## (10-10) In$_{2}$GaAs$_{2}$Sb surface (space group P-3m1), 10.2 Å film
HSE06 results
remark: doubtful: it includes the strain energy of another functional's geometry
surface energy per unit area: 0.2 J/m^2